Compound; Case; Theory; Remark; Result
elementary step Mo((CH3)3CN)2Cl2* → Mo((CH3)3CN)2Cl* + Cl* on an Zn-precovered (14.3 nm⁻²) Mo(110) slab; 1.75 nm² cell; harmonic transition-state theory on rev-vdW-DF2; "this method missed its lab check on clean surfaces' barriers; may be too fast, as any rise to the separated fragments isn't counted"; log10 γ at 300 °C, γ = reaction probability per gas-surface collision 0.0
the reaction RhH(PF3)4* → Rh(PF3)4* + H* on Rh(111) precovered with 7.6 O per nm²; 1.57 nm² cell; harmonic transition-state theory on optB88-vdW//rev-vdW-DF2; "the same calculation in rev-vdW-DF2 missed its lab check on clean surfaces' barriers; the layer has a lower arrangement that the search missed; the search may have missed a lower arrangement of the layer; may be too fast, as any rise to the separated fragments isn't counted"; log₁₀ of the reaction probability per gas-surface collision at 300 °C, without blocking by the layer -5.7
reaction Ru(tmm)(CO)3* → Ru(CH2C(CH)CH2)(CO)3* + H* on Ru(10-15) precovered with 2.4 tmm per nm²; 1.69 nm² cell, tmm: trimethylenemethane; harmonic transition-state theory on rev-vdW-DF2; "this method missed its lab check on clean surfaces' barriers; the barrier may be far too high, as the path may not begin at the reactant's lowest pose; may be too fast, as any rise to the separated fragments isn't counted"; log₁₀ of the reaction probability per gas-surface collision at 300 °C, without blocking by the layer 0.0
formation of Ir(CH2CHCH2)(CO)2* and CO* from Ir(CH2CHCH2)(CO)3* on iridium (211) precovered with NH at an areal density of 7.7 × 10¹⁴ cm⁻²; 1.82 nm² cell; harmonic transition-state theory on rev-vdW-DF2; "this method missed its lab check on clean surfaces' barriers; may be too fast, as any rise to the separated fragments isn't counted"; log₁₀ of the reaction probability per gas-surface collision at 300 °C, without blocking by the layer 0.0